DFT results

Compound & Symmetry & Functional & Formation energy [eV/atom] \\
\hline
TaMoCo4 & F-43m & DFT (r2SCAN) & -0.03 \\
rhombohedral Au & R$\bar{3}$m & DFT (r2SCAN) & 0.00 \\